Formula	Symmetry	System	Theory	Remark	Result
TiSn3NbS10	P3m1, #156	neutral Sn-site vacancy (site 1 of 3), 45 atoms per supercell, pure elements as reference	HSE06+D3(BJ)	doubtful: it includes the strain energy of another functional's geometry	formation energy E_f 8.01 eV
Ba2Au3Zn4Ge	P-4m2, #115	-	PET-OMAD-S (machine-learned potential)	-	bulk modulus B_0 63 GPa
Rh2B	-	(001)-oriented film, ≈8 Å thick, Rh → Pd substitution at the outermost Rh sites	r2SCAN meta-GGA	-	calculated band gap E_g 0.00 eV
Ru2Cu7Al3	P3m1, #156	-	PET-MAD-S 1.6 (machine-learned potential)	-	shear modulus (VRH average) 48.85 GPa; polycrystalline Young's modulus (Hill) 132.6 GPa; C11 270.7 GPa; C12 112.5 GPa; C13 82.82 GPa; C33 294.7 GPa
La6Sc3Pd2Ir10Sb9	C222, #21	short dopant–dopant distance	DFT (PBEsol)	-	density of electronic states g(E) within roughly 0.4 eV on either side of the Fermi level 0.661 states/eV per atom; pair association energy (negative favors association) -0.129 eV
Cd8Zr3TiO16	P2, #3	-	HSE06 hybrid DFT	-	calculated band gap E_g 3.31 eV
BaCu2Ga5	Immm	Co substituting for Cu, 1 in 8	PET-OMat-S (machine-learned potential)	-	substitution energy -0.23 eV
Sc3InAl2N6	C2/m, #12	neutral Sc-site vacancy (site 2 of 2), 36-atom supercell	r2SCAN meta-GGA	doubtful: the moment doesn't fit the electron count, so bands are partly filled on this k-mesh	net spin magnetization integrated over the cell 2.815 Bohr magnetons; max. atomic spin moment m_s 0.437 Bohr magnetons
half-Heusler TiIrAs	F-43m, #216	(110) face, 4.2 Å thick film	HSE06 hybrid DFT	-	E_vac − E_CBM 3.74 eV
BaAgCuAs2	P4/nmm, #129	-	DFT (PBEsol)	-	V/N 20.6 Å³ per atom
HfTaFe4	F-43m, #216	Nb substituting for Ta, Nb doping level: 25%	r2SCAN meta-GGA	-	cell parameter a 6.938 angstrom; mean dopant-site bond length (CN = 16) 2.912 angstrom; ΔV_atom/V_atom 0.002 %
BaNb4O6	P4/mmm	B substituting for O (6-fold site), 1 in 24	HSE06 hybrid DFT	-	density of electronic states g(E) within roughly 0.4 eV on either side of the Fermi level 0.169 states/eV per atom
Ag6Cu5Al	Amm2	neutral Ag vacancy (next to 8 Ag, 2 Al and 2 Cu), 36-atom cell, from the pure elements	BEEF-vdW	doubtful: it includes the strain energy of another functional's geometry	formation energy E_f 0.05 eV
IrCoGa2	Fm-3m, #225	-	DFT (PBEsol)	-	density of electronic states g(E) within roughly 0.4 eV on either side of the Fermi level 0.516 states/eV per atom; spin polarisation in the vicinity of the Fermi level 10.40 %; max. atomic spin moment m_s 0.220 Bohr magnetons
LuOBr	R-3m	sheet, 2 layers	r²SCAN+D3(BJ)	-	hole effective mass (harmonic mean over directions) 1.296 mₑ
NiSi	Pmmn, #59	Mo substituting for Ni, 1 of 16 replaced	r²SCAN+rVV10	-	substitution energy 1.04 eV
HfTiTe4	P2/m	sheet, 2 layers	HSE06+D3(BJ)	-	work function φ 4.82 eV
Zr2PtGe	P21/m, #11	(100) face, 10.2 Å thick film	DFT-LDA	-	density of electronic states g(E) within roughly 0.2 eV on either side of the Fermi level 0.706 states/eV per atom
Cu5Zn2Al	I4/mmm, #139	(100) face, 5.6 Å thick film	r2SCAN meta-GGA	-	avg. NN distance r_NN 2.507 angstrom; height difference between the highest and lowest nuclei in the film 3.918 angstrom; minimum atomic pair distance r_min 2.484 angstrom
RbK2H2F	I4/mmm, #139	(001) face, 8.4 Å thick film	HSE06 hybrid DFT	-	calculated band gap E_g 3.94 eV
LaRuCoB2	I-4m2, #119	neutral B-on-Ru antisite, 25-atom supercell	r2SCAN meta-GGA	-	density of electronic states g(E) within roughly 0.4 eV on either side of the Fermi level 0.485 states/eV per atom
Y3SnC	R-3m, #166	O substituting for C, 1 of 7 replaced	DFT (PBEsol)	-	substitution energy -4.42 eV
V	Im-3m, #229	substitutional Ag, 1 of 54 replaced	HSE06 hybrid DFT	doubtful	substitution energy -0.01 eV
PtSSe	Cm	-	HSE06+D3(BJ)	-	calculated HOMO-LUMO gap 0.000 eV